DFT results

formula; space group; functional; theoretical band gap Eg [eV]
AgHg2O2(NO3); Pnma; HSE06 hybrid DFT; 1.99
Ca3As4; Fdd2; HSE06 hybrid DFT; 0.98